| compound | space group | system | functional | remark | result |
|---|---|---|---|---|---|
| CH3N(CH3)CH2CH2NCH2* on Co/Si-terminated CoSi2(110) | - | - | optB88-vdW//rev-vdW-DF2 | the same calculation in rev-vdW-DF2 missed its lab check on binding energies | harmonic-oscillator adsorption free energy at 10 Pa, 200 °C -1.06 eV; harmonic-oscillator adsorption free energy at 10 Pa, 300 °C -0.74 eV; harmonic-oscillator adsorption free energy at 10 Pa, 400 °C -0.41 eV |
| β-gallium sesquioxide | No. 12 | oxygen divacancy, charge +1, spin 1/2, on the O site with 3 Ga at a mean 1.91 Å and the O site with 3 Ga at a mean 1.87 Å, about C1 symmetry, nucleus: O with 3 Ga at 1.85 to 1.95 Å, 1.9 Å from the atom with the most spin | r2SCAN on HSE06 geometries | this charge is never the stable one; in a test radical the isotropic part was over 25% off the all-electron value | isotropic ¹⁷O HFCC -24.6 MHz; A_dip(¹⁷O) (A∥ = A_iso + 2A_dip) -6.54 MHz |
| Al4Sb3As | No. 215 | Na on the Al site, an ordered alloy | DD-RSH-CAM | spin-orbit coupling matters here, and is left out | (1-/2-) charge transition level above the VBM 0.70 eV; (1-/2-) charge transition level below the CBM 0.77 eV |
| decomposition of CH3CHCH3* into CH3CCH3* and H* over Ni/Si-terminated NiSi(010) (lattice constants ordered b < a < c) | - | - | rev-vdW-DF2 | - | C-H bond length in the transition state (breaking bond) 1.92 angstrom; magnitude of the imaginary vibrational wavenumber at the saddle point, slab kept rigid 605 cm-1; net atomic Bader charges summed over the adsorbate in the transition state -1.10 e; change in forward activation energy on including zero-point energy -0.20 eV |